Computed values

Si–Ge bond oxidation in SiH3-GeH3 (SiGe model cluster) by aqueous ClO⁻, one-step oxidation pathway at c_etchant = 1 M, model with 3 additional explicit H₂O / ωB97M-V/SMD//B3LYP-D4 (remark: this method missed its lab check; the change with temperature is unreliable; only the oxidant's O transfer was searched, and its Cl transfer may be much faster; ωB97M-V's barriers for Ge and SiGe are far above those from measured etch rates) / effective activation Gibbs energy at 80 °C (maximum rise above the lowest preceding minimum, reactants included): 71.9 kJ mol⁻¹ / lg(k/s⁻¹) per bond from Eyring theory at 80 °C and c(etchant) = 1 mol/L: 2.2
aqueous cleavage of the Si-O bond of Si(OSiH3)2(O⁻)-OSiH3 (a cluster model of SiO2 in an alkali) by HF2⁻, 3 added explicit waters, c(etchant) = 1 mol/L, along the associative path / ωB97M-V/SMD//B3LYP-D4 (remark: this method missed its lab check; the change with temperature is unreliable; continuum solvation is poor at so high a charge) / effective activation Gibbs energy at 80 °C (maximum rise above the lowest preceding minimum, reactants included): 54.9 kJ mol⁻¹ / lg(k/s⁻¹) per bond from Eyring theory at 80 °C and c(etchant) = 1 mol/L: 4.8
aqueous cleavage of the Ge-Si bond of Ge(OH)2-Si on an edge of a ten-atom cage cut from silicon and capped with H, as on a (100) face, with Si elsewhere (a cluster model of SiGe) by water, direct mechanism in pure water, no adduct, 3 extra explicit H2O / ωB97M-V/SMD//B3LYP-D4 (remark: this method missed its lab check; the change with temperature is unreliable; rough, as its top isn't a saddle; ωB97M-V's barriers for Ge and SiGe are far above those from measured etch rates) / effective activation Gibbs energy at 80 °C (maximum rise above the lowest preceding minimum, reactants included): 141.5 kJ mol⁻¹ / base-10 logarithm of the per-bond Eyring rate (s⁻¹) in neat water at 80 °C: -8.1 / effective activation Gibbs energy at 160 °C (maximum rise above the lowest preceding minimum, reactants included): 157.4 kJ mol⁻¹ / base-10 logarithm of the per-bond Eyring rate (s⁻¹) in neat water at 160 °C: -6.0
aqueous cleavage of the Si-O bond of Si(OH)2-O in the ring Si(OH)2O(SiH2O)3 (a cluster model of SiO2) by OH⁻ with N(CH3)4⁺, 1 M pre-complexed etchant, +3 explicit H2O, associative route / ωB97M-V/SMD//B3LYP-D4 (remark: this method missed its lab check; the change with temperature is unreliable) / effective activation Gibbs energy at 80 °C (maximum rise above the lowest preceding minimum, reactants included): 53.3 kJ mol⁻¹ / log₁₀(k_TST/s⁻¹) per bond (80 °C, [preassociated etchant] = 1 M): 5.0
aqueous cleavage of the Si-O bond of Si(CH3)2(OH)-OSiH3 (a cluster model of a low-k organosilicate) by HO2⁻ with its O-O bond intact, 3 added explicit waters, c(etchant) = 1 mol/L, along the associative path / ωB97M-V/SMD//B3LYP-D4 (remark: this method missed its lab check; the change with temperature is unreliable) / effective activation Gibbs energy at 80 °C (maximum rise above the lowest preceding minimum, reactants included): 63.9 kJ mol⁻¹ / lg(k/s⁻¹) per bond from Eyring theory at 80 °C and c(etchant) = 1 mol/L: 3.4
the aqueous oxidation of the Si-H bond of Si(OH)-H on an edge of a ten-atom cage cut from silicon and capped with H, as on a (100) face (a cluster model of silicon) by H2O2 with HCl, 3 further explicit waters, etchant at 1 mol/L, its parts already together, multistep oxidation / ωB97M-V/SMD//B3LYP-D4 (remark: this method missed its lab check; the change with temperature is unreliable) / effective activation Gibbs energy at 80 °C (maximum rise above the lowest preceding minimum, reactants included): 122.1 kJ mol⁻¹ / log₁₀(k_TST/s⁻¹) per bond (80 °C, [preassociated etchant] = 1 M): -5.2
Si cluster model SiH(SiH3)2-H undergoing Si-H oxidation by H2O2 in water, stepwise oxidation mechanism, 6 additional explicit waters, etchant concentration 1 mol/L / ωB97M-V/SMD//B3LYP-D4 (remark: this method missed its lab check; the change with temperature is unreliable) / effective activation Gibbs energy at 80 °C (maximum rise above the lowest preceding minimum, reactants included): 155.3 kJ mol⁻¹ / lg(k/s⁻¹) per bond from Eyring theory at 80 °C and c(etchant) = 1 mol/L: -10.1
aqueous-phase Ge–H bond breaking by the NH2O⁻ ion in GeH(GeH3)2-H (a molecular model of germanium), 3 added explicit waters, c(etchant) = 1 mol/L, along the associative path / ωB97M-V/SMD//B3LYP-D4 (remark: this method missed its lab check; the change with temperature is unreliable; ωB97M-V's barriers for Ge and SiGe are far above those from measured etch rates) / effective activation Gibbs energy at 80 °C (maximum rise above the lowest preceding minimum, reactants included): 130.7 kJ mol⁻¹ / lg(k/s⁻¹) per bond from Eyring theory at 80 °C and c(etchant) = 1 mol/L: -6.5
the aqueous cleavage of the In-O bond of In(OH)2(H2O)-OSi(OH)3 (a cluster model of a silicate of In) by H3PO4, 3 further explicit waters, etchant at 1 mol/L, a path on which the metal first binds the new group / ωB97M-V/SMD//B3LYP-D4 (remark: this method missed its lab check; the change with temperature is unreliable; the metal has fewer neighbors than in many solids, so may react far more easily than its film; the metal may hold too few waters; ωB97M-V's barriers on metals are below measured ones; forms with a further bridge, which can be much lower, were left out) / effective activation Gibbs energy at 80 °C (maximum rise above the lowest preceding minimum, reactants included): 44.8 kJ mol⁻¹ / lg(k/s⁻¹) per bond from Eyring theory at 80 °C and c(etchant) = 1 mol/L: 6.2 / effective activation Gibbs energy at 160 °C (maximum rise above the lowest preceding minimum, reactants included): 44.0 kJ mol⁻¹ / lg(k/s⁻¹) per bond from Eyring theory at 160 °C and c(etchant) = 1 mol/L: 7.6
aqueous cleavage of the Si-O bond of Si(OH)3-OB(OH)2 (a cluster model of borosilicate glass) by HO2⁻ (keeping its O-O bond), 3 added explicit waters, c(etchant) = 1 mol/L, along the associative path / ωB97M-V/SMD//B3LYP-D4 (remark: this method missed its lab check; the change with temperature is unreliable) / effective activation Gibbs energy at 80 °C (maximum rise above the lowest preceding minimum, reactants included): 51.5 kJ mol⁻¹ / lg(k/s⁻¹) per bond from Eyring theory at 80 °C and c(etchant) = 1 mol/L: 5.2
Si(OH)F-Si + H2SO5 reaction (aqueous Si-Si oxidation, Si(100) modeled as an edge of the H-terminated Si10 cage), microsolvated by 3 additional waters, 1 M etchant with its components preassociated, oxidation via a stepwise route / ωB97M-V/SMD//B3LYP-D4 (remark: this method missed its lab check; the change with temperature is unreliable; a lower path may exist) / effective activation Gibbs energy at 80 °C (maximum rise above the lowest preceding minimum, reactants included): 82.3 kJ mol⁻¹ / log₁₀(k_TST/s⁻¹) per bond (80 °C, [preassociated etchant] = 1 M): 0.7 / effective activation Gibbs energy at 130 °C (maximum rise above the lowest preceding minimum, reactants included): 93.2 kJ mol⁻¹ / log₁₀(k_TST/s⁻¹) per bond (130 °C, [preassociated etchant] = 1 M): 0.8
the aqueous cleavage of the Si-Si bond of SiF-Si at a corner of a ten-atom cage cut from silicon and capped with H, as on a (111) face (a cluster model of silicon) by F⁻ with NH4⁺, 3 further explicit waters, etchant at 1 mol/L, its parts already together, associative path / ωB97M-V/SMD//B3LYP-D4 (remark: this method missed its lab check; the change with temperature is unreliable; B3LYP-D4 and ωB97M-V disagree, so the saddle may be misplaced) / effective activation Gibbs energy at 80 °C (maximum rise above the lowest preceding minimum, reactants included): 84.2 kJ mol⁻¹ / log₁₀(k_TST/s⁻¹) per bond (80 °C, [preassociated etchant] = 1 M): 0.4